Q: What does harmonic transition-state theory on r²SCAN+rVV10//rev-vdW-DF2 give for the reaction Mo(CH2CHCH2)Cp(CO)2* → Mo(cyclo[CCHCHCHCH])(CH2CHCH2)(CO)2* + H* on Mo(111) (remark: the same calculation in rev-vdW-DF2 missed its lab check on barriers)?
A: The log10(kf/s⁻¹) at 200 °C is 7.7, the log10(kf/s⁻¹) at 300 °C is 9.0, the log10(kf/s⁻¹) at 400 °C is 9.8, the log10(k_rev/s⁻¹) at 300 °C, per site at unit coverages is -2.3 and the log10 γ at 300 °C, γ = reaction probability per gas-surface collision is 0.0.

Q: What does harmonic transition-state theory on r²SCAN+rVV10//rev-vdW-DF2 give for the reaction Ru(acac)2(CO)2* + H* → Ru(acac)(CO)2* + Hacac* on Ru(10-15) (Hacac: acetylacetone (enol), acac: acetylacetonate) (remark: the same calculation in rev-vdW-DF2 missed its lab check on barriers; a lower path, on which other bonds change too, may exist; only an estimate, as no saddle converged)?
A: The log10 of the forward rate constant in s⁻¹ at 200 °C, per site at unit coverages is 7.9, the log10 of the forward rate constant in s⁻¹ at 300 °C, per site at unit coverages is 9.0, the log10 of the forward rate constant in s⁻¹ at 400 °C, per site at unit coverages is 9.9 and the log10(k_rev/s⁻¹) at 300 °C, per site at unit coverages is -10.6.

Q: What does harmonic transition-state theory on RPBE//rev-vdW-DF2 give for C2H2(ads) → CHC(ads) + H(ads) on Rh(111) at a CH3C precoverage of 4.0 nm⁻² (surface cell area 1.01 nm²)?
A: The log10(kf/s⁻¹) at 200 °C is 4.1, the log10(kf/s⁻¹) at 300 °C is 5.8, the log10(kf/s⁻¹) at 400 °C is 7.0 and the log10(k_rev/s⁻¹) at 300 °C, per site at unit coverages is 7.4.